Calculated properties

According to HSE06 + one-dimensional multiphonon theory, an Ir-for-Zn substitution (Ir$_\text{Zn}$) in wurtzite zinc(II) oxide (P6$_3$mc) (net spin 2 μB at charge +1 and 3 μB at charge 0) (remark: a lower electronic state was found; one vibration describes it poorly; from an extrapolated curve; other routes probably dominate; such values missed their lab check badly, and real capture can be far faster) has a direct multiphonon capture cross-section at 300 K (hole capture at charge 0) of 3.2e-22 cm², a direct multiphonon capture cross-section at 150 K (hole capture at charge 0) of 1.3e-22 cm², a direct multiphonon capture cross-section at 450 K (hole capture at charge 0) of 9.9e-22 cm², a direct multiphonon capture coefficient at 300 K (hole capture at charge 0) of 2.8e-15 cm³/s and an activation energy of the capture cross-section near 300 K (hole capture at charge 0) of 0.06 eV.

According to r2SCAN + one-dimensional multiphonon theory with HSE06 coupling, a pair made of a Hf-for-Al substitution and the H interstitial (Hf$_\text{Al}$–H$_\text{i}$) in sapphire (aluminium oxide) (net spin 0 μB at charge +2 and 1 μB at charge +1, in a metastable form at charge +2) (remark: one charge is never the lowest (negative U); the pair isn't bound at some charges; one vibration describes it poorly; depends on where the coupling is taken; such values missed their lab check badly, and real capture can be far faster) has a direct multiphonon capture cross-section at 300 K (hole capture at charge +1) of 7.9e-18 cm².

At the DD-r2SCAN + one-dimensional multiphonon theory with HSE06 coupling level, a pair made of the C interstitial and the N interstitial (C$_\text{i}$–N$_\text{i}$) in diamond cubic silicon (Fd$\bar{3}$m) (net spin 1 μB at charge 0 and 0 μB at charge -1) (remark: other routes probably dominate; such values missed their lab check badly, and real capture can be far faster) shows a direct multiphonon capture cross-section at 300 K (electron capture at charge 0) of 6.3e-16 cm².

According to r2SCAN + one-dimensional multiphonon theory with HSE06 coupling, Ni on La's site in hexagonal La2O3 (P-3m1) (net spin 3 μB at charge 0 and 2 μB at charge -1) (remark: the carrier changes its orbital on the way; the host also self-traps holes; from an extrapolated curve; other routes probably dominate; depends on where the coupling is taken; such values missed their lab check badly, and real capture can be far faster) has a direct multiphonon capture cross-section at 300 K (hole capture at charge -1) of 1.6e-15 cm².

At the DD-r2SCAN + one-dimensional multiphonon theory with HSE06 coupling level, an Al-for-Ti substitution (Al$_\text{Ti}$) in tetragonal strontium titanium oxide (net spin 1 μB at charge 0 and 0 μB at charge -1) (remark: one charge is never the lowest (negative U); depends on the cell's size; may include a distortion of the host itself; from an extrapolated curve; other routes probably dominate; such values missed their lab check badly, and real capture can be far faster) shows a direct multiphonon capture cross-section at 300 K (hole capture at charge -1) of 1.2e-14 cm².

According to DD-r2SCAN + one-dimensional multiphonon theory with HSE06 coupling, a pair made of a P-for-Si substitution and a N vacancy (P$_\text{Si}$–V$_\text{N}$) in β-silicon nitride (P6$_3$/m) (on the N site with 3 Si neighbours at a mean 1.74 Å, net spin 1 μB at charge -1 and 0 μB at charge -2) (remark: one charge is never the lowest (negative U); such values missed their lab check badly, and real capture can be far faster) has a direct multiphonon capture cross-section at 300 K (electron capture at charge -1) of 6.6e-18 cm².

According to r2SCAN + one-dimensional multiphonon theory with HSE06 coupling, Pb on Cd's site in zinc-blende CdTe (F-43m) (net spin 1 μB at charge +1 and 0 μB at charge 0) (remark: from an extrapolated curve; other routes probably dominate; depends on where the coupling is taken; such values missed their lab check badly, and real capture can be far faster) has a direct multiphonon capture cross-section at 300 K (hole capture at charge 0) of 6.4e-18 cm².

At the HSE06 + one-dimensional multiphonon theory level, a pair made of a N-for-O substitution and a Zn antisite on the Ga site (N$_\text{O}$–Zn$_\text{Ga}$) in IGZO (P2/m) (with its cations ordered, on the O site with 2 Ga + 2 Zn neighbours at a mean 2.03 Å, net spin 1 μB at charge -1 and 0 μB at charge -2) (remark: the pair isn't bound at some charges; such values missed their lab check badly, and real capture can be far faster) shows a direct multiphonon capture cross-section at 300 K (electron capture at charge -1) of 2.9e-19 cm², a direct multiphonon capture cross-section at 150 K (electron capture at charge -1) of 2.8e-21 cm², a direct multiphonon capture cross-section at 450 K (electron capture at charge -1) of 1.9e-18 cm², a direct multiphonon capture coefficient at 300 K (electron capture at charge -1) of 6.9e-12 cm³/s and an activation energy of the capture cross-section near 300 K (electron capture at charge -1) of 0.14 eV.

At the HSE06 + one-dimensional multiphonon theory level, a pair made of a S-for-C substitution and a C interstitial (S$_\text{C}$–C$_\text{i}$) in 4H-silicon carbide (on the hexagonal site of C, net spin 0 μB at charge 0 and 1 μB at charge -1) (remark: it has rearranged away from the named sites; such values missed their lab check badly, and real capture can be far faster) shows a direct multiphonon capture cross-section at 300 K (electron capture at charge 0) of 3.4e-15 cm², a direct multiphonon capture cross-section at 150 K (electron capture at charge 0) of 3.6e-15 cm², a direct multiphonon capture cross-section at 450 K (electron capture at charge 0) of 3.6e-15 cm², a direct multiphonon capture coefficient at 300 K (electron capture at charge 0) of 6.7e-08 cm³/s and an activation energy of the capture cross-section near 300 K (electron capture at charge 0) of 0.00 eV.

According to r2SCAN + one-dimensional multiphonon theory with HSE06 coupling, a B-vacancy complex (B$_\text{C}$–V$_\text{C}$) in diamond (carbon) (net spin 0 μB at charge +1 and 1 μB at charge 0) (remark: other routes probably dominate; such values missed their lab check badly, and real capture can be far faster) has a direct multiphonon capture cross-section at 300 K (hole capture at charge 0) of 7.8e-17 cm².

According to r2SCAN + one-dimensional multiphonon theory with HSE06 coupling, P on N's site next to interstitial F in wurtzite GaN (P63mc) (net spin 1 μB at charge +2 and 0 μB at charge +1, in a metastable form at charge +1) (remark: it has rearranged away from the named sites; one charge is never the lowest (negative U); depends on where the coupling is taken; such values missed their lab check badly, and real capture can be far faster) has a direct multiphonon capture cross-section at 300 K (hole capture at charge +1) of 2.8e-18 cm².

At the r2SCAN + one-dimensional multiphonon theory with HSE06 coupling level, a S-for-O substitution (S$_\text{O}$) in HZO (Pc) (on the O site with 2 Hf + 1 Zr neighbours at a mean 2.11 Å, net spin 0 μB at charge +2 and 1 μB at charge +1, in a metastable form at charge +1) (remark: one charge is never the lowest (negative U); the carrier changes its orbital on the way; one vibration describes it poorly; the host also self-traps holes; such values missed their lab check badly, and real capture can be far faster) shows a direct multiphonon capture cross-section at 300 K (hole capture at charge +1) of 1.2e-18 cm².

According to r2SCAN + one-dimensional multiphonon theory with HSE06 coupling, a pair made of a F-for-O substitution and a Sn-for-Si substitution (F$_\text{O}$–Sn$_\text{Si}$) in α-quartz silicon dioxide (net spin 1 μB at charge 0 and 0 μB at charge -1, in a metastable form at charge -1) (remark: it has rearranged away from the named sites; such values missed their lab check badly, and real capture can be far faster) has a direct multiphonon capture cross-section at 300 K (electron capture at charge 0) of 5.3e-19 cm².

According to HSE06 + one-dimensional multiphonon theory, a pair made of a Ga-for-In substitution and an In vacancy (Ga$_\text{In}$–V$_\text{In}$) in cubic indium sesquioxide (on the In site with 6 O neighbours at a mean 2.19 Å and the In site with 6 O neighbours at a mean 2.19 Å, net spin 1 μB at charge -2 and 0 μB at charge -3, in a metastable form at charge -3) (remark: one charge is never the lowest (negative U); the carrier changes its orbital on the way; the host also self-traps holes; from an extrapolated curve; other routes probably dominate; such values missed their lab check badly, and real capture can be far faster) has a direct multiphonon capture cross-section at 300 K (hole capture at charge -3) of 8.8e-16 cm², a direct multiphonon capture cross-section at 150 K (hole capture at charge -3) of 3.1e-16 cm², a direct multiphonon capture cross-section at 450 K (hole capture at charge -3) of 2.3e-15 cm², a direct multiphonon capture coefficient at 300 K (hole capture at charge -3) of 4.6e-09 cm³/s and an activation energy of the capture cross-section near 300 K (hole capture at charge -3) of 0.06 eV.

At the DD-r2SCAN + one-dimensional multiphonon theory with HSE06 coupling level, a pair made of a Si-for-As substitution and an As vacancy (Si$_\text{As}$–V$_\text{As}$) in zinc-blende gallium(III) arsenide (net spin 1 μB at charge -1 and 0 μB at charge -2, in a metastable form at charge -1) (remark: one charge is never the lowest (negative U); the pair isn't bound at some charges; one vibration describes it poorly; such values missed their lab check badly, and real capture can be far faster) shows a direct multiphonon capture cross-section at 300 K (electron capture at charge -1) of 1.3e-15 cm².

According to r2SCAN + one-dimensional multiphonon theory with HSE06 coupling, a Sn-for-Y substitution (Sn$_\text{Y}$) in C-type yttrium(III) oxide (on the Y site with 6 O neighbours at a mean 2.28 Å, net spin 1 μB at charge 0 and 0 μB at charge -1) (remark: one charge is never the lowest (negative U); the host also self-traps holes; other routes probably dominate; depends on where the coupling is taken; such values missed their lab check badly, and real capture can be far faster) has a direct multiphonon capture cross-section at 300 K (hole capture at charge -1) of 2.7e-19 cm².